Calculated properties

In₃Se₄ [R-3m, no. 166], Zr substituting for In (Zr(In)) (3-fold site), substituted fraction x = 1/12; rVV10; density of states within about 0.4 eV of the Fermi level: 0.271 states/eV per atom
MgLa2MnC [P4/mmm]; BEEF-vdW; density of states within about 0.4 eV of the Fermi level: 0.865 states/eV per atom; spin polarisation near the Fermi level: -15.79 %; largest spin moment on one atom: 2.723 μB
Ti₂PtAl₃ [P6₃/mmc, no. 194], (10-10)-oriented surface, 4.5 Å thin film; r2SCAN meta-GGA; density of states within about 0.2 eV of the Fermi level: 0.780 states/eV per atom; spin polarisation near the Fermi level: 7.96 %; largest spin moment on one atom: 0.736 μB
Hf₂TaS₃Se₃ [P3m1, no. 156], neutral Se-site vacancy (V(Se)) (site 3 of 3), 36-atom supercell, referenced to the pure elements; r²SCAN+D3(BJ); defect formation energy: 3.95 eV
Al5P4As [Cm], (010) surface, 5.8 Å film; r2SCAN meta-GGA; computed smallest direct gap: 0.832 eV
ScRuNiSi₂ [I-4m2, no. 119], (1 0 0)-oriented surface, 5.8 Å thin film; HSE12s (remark: doubtful: it includes the strain energy of another functional's geometry); surface energy: 2.29 J/m²
Hf₂Cr₃Si [P6₃/mmc, no. 194], Y substituting for Hf (Y(Hf)), Y doping level: 25%; r2SCAN meta-GGA; density of states within about 0.4 eV of the Fermi level: 0.966 states/eV per atom
Zr₃Ge [P1, no. 1], neutral Zr-site vacancy (V(Zr)) (4-fold site), Zr-rich environment, 32 atoms per supercell; HSE06 hybrid DFT (remark: doubtful: it includes the strain energy of another functional's geometry); defect formation energy: 3.27 eV